Simulation summary

Al7PSb6 in I-4m2, +1.5% uniaxial strain along [100], other dimensions held by HSE06 hybrid DFT → calculated smallest direct gap 1.364 eV, energy relative to the unstrained cell 2.093 meV/atom, uniaxial stress, positive in tension 1.623 GPa
Ba₂PtNiSb₂ in P-6m2 by HSE06 hybrid DFT → magnetic moment 0.06 μB/atom